First-principles data

monoclinic zirconia [#14], ruthenium replacing zirconium, charge 0, spin 1, about C1 symmetry, nucleus: Zr with 7 O at 2.06 to 2.30 Å, 3.34 Å from the atom with the most spin / r²SCAN on HSE06 geometries (remark: hardly checked against measurements for such a metal; the isotropic part lacks core polarization; in a test radical the isotropic part was over 25% off the all-electron value) / b(⁹¹Zr) (axial hf coupling, A∥ = a + 2b) -0.74 MHz